{"compound": "quartz (SiO₂)", "space_group": "P3₂21", "system": "S–B complex (S(O)–B(Si)), charge +2, spin 1/2, about C1 symmetry, nucleus: S with 1 O at 1.58 Å and 1 Si at 2.36 Å, part of the defect and with the most spin", "method": "DD-PBE0 on HSE06 geometries", "remark": "the sign means little, as η is near 1", "³³S nuclear quadrupole coupling constant [MHz]": -36.0}
{"compound": "c-BN", "system": "vacancy–S complex (V(B)–S(N)), charge +1, spin 1/2, about Cs symmetry, nucleus: S with 3 B at 1.88 to 1.89 Å, part of the defect, 2.37 Å from the atom with the most spin", "method": "PBEsol on HSE06 geometries", "remark": "may be spin-contaminated", "³³S nuclear quadrupole coupling constant [MHz]": -20.5, "Voronoi spin population of the atom [electrons]": 0.049}
{"compound": "β-Ga2O3", "space_group": "C2/m", "system": "In on Ga's site next to S on O's site, charge +1, spin 1/2, on the O site with 3 Ga at a mean 1.91 Å and the Ga site with 6 O at a mean 2.00 Å, about C1 symmetry, nucleus: S with 2 Ga at 2.23 to 2.34 Å, 1 O at 2.39 Å and 1 In at 2.53 Å, part of the defect and with the most spin", "method": "PBEsol on HSE06 geometries", "remark": "this charge is never the stable one", "³³S nuclear quadrupole coupling constant [MHz]": -26.1, "Voronoi spin population of the atom [electrons]": 0.422}
{"compound": "GaN", "system": "vacancy–S complex (V(N)–S(N)), charge +1, spin 1/2, about C1 symmetry, nucleus: S with 4 Ga at 2.26 to 2.34 Å, part of the defect, 3.61 Å from the atom with the most spin", "method": "r2SCAN on HSE06 geometries", "³³S nuclear quadrupole coupling constant [MHz]": -3.35, "Voronoi spin population of the atom [electrons]": -0.001}
{"compound": "monoclinic HfO₂", "system": "Sn–S complex (Sn(Hf)–S(O)), charge -1, spin 1/2, on the O site with 3 Hf at a mean 2.08 Å, about C1 symmetry, nucleus: S with 1 Sn at 2.38 Å, 3 Hf at 2.39 to 3.06 Å and 1 O at 2.69 Å, part of the defect, 2.38 Å from the atom with the most spin", "method": "PBEsol on HSE06 geometries", "remark": "this charge is never the stable one", "³³S nuclear quadrupole coupling constant [MHz]": -9.01, "Voronoi spin population of the atom [electrons]": 0.147}
{"compound": "Ge", "system": "O–S complex (Oᵢ–S(Ge)), at the measured lattice, charge +1, spin 1/2, about C1 symmetry, nucleus: S with 3 Ge at 2.34 to 2.47 Å, part of the defect, 2.88 Å from the atom with the most spin", "method": "r2SCAN on HSE06 geometries", "³³S nuclear quadrupole coupling constant [MHz]": 14.5, "Voronoi spin population of the atom [electrons]": 0.082}